According to BLYP, O$_4$TaTi (#166) has a D(E) averaged from about 0.2 eV below to about 0.2 eV above E$_F$ of 0.686 states/eV per atom, a spin polarisation in the vicinity of the Fermi level of 91.62 % and a maximum spin magnetic moment on a single atom of 0.790 μB. According to GFN1-xTB (tight binding), C$_5$Si$_4$Ta (#156) has a D(E) averaged from about 0.2 eV below to about 0.2 eV above E$_F$ of 0.292 states/eV per atom. At the r2SCAN level, As$_4$Sn$_3$Zn$_3$ (#111) (remark: doubtful) shows a D(E) averaged from about 0.2 eV below to about 0.2 eV above E$_F$ of 0.272 states/eV per atom. According to PBE+D3(BJ), Si5C3Ge2 (Imm2) has a D(E) averaged from about 0.2 eV below to about 0.2 eV above E$_F$ of 0.124 states/eV per atom.